Simulation summary

zincblende InP (space group F4̄3m, #216), point defect In_P, charge +2, spin 1, about C3v symmetry, nucleus: In with 3 P at 2.52 to 2.55 Å and 1 In at 2.85 Å, 2.85 Å from the atom with the most spin, mean of 3 alike | hybrid DFT (HSE06) (remark: the ground state is unsure; the isotropic part lacks core polarization) | smallest-magnitude principal component of the indium-115 hyperfine interaction 14.2 MHz | intermediate-magnitude principal value of the ¹¹⁵In hyperfine tensor 14.5 MHz | principal ¹¹⁵In hyperfine coupling constant of largest magnitude 150 MHz
cubic In₂O₃, Hf_In–Mg_In pair, charge +1, spin 1/2, on the In site with 6 O at a mean 2.18 Å and the In site with 6 O at a mean 2.19 Å, about C1 symmetry, nucleus: In with 6 O at 2.13 to 2.19 Å, 2.19 Å from the atom with the most spin | hybrid DFT (HSE06) (remark: the isotropic part lacks core polarization) | smallest-magnitude principal component of the indium-115 hyperfine interaction -156 MHz | intermediate-magnitude principal value of the ¹¹⁵In hyperfine tensor -157 MHz | principal ¹¹⁵In hyperfine coupling constant of largest magnitude -168 MHz